First-principles data

According to G0W0 from r²SCAN, plus r²SCAN's shift by spin-orbit coupling, anti-La2O3-type Mg₃Sb₂ (on the r2SCAN+rVV10 structure) has a calculated direct gap E_g^dir of 1.99 eV. At the r²SCAN0 level, rock-salt LiBr (Fm3̄m) shows a calculated direct gap E_g^dir of 7.47 eV. When LiBr (Fm-3m) is measured, the band gap is 7.6 eV (rock salt, mostly low-temperature values).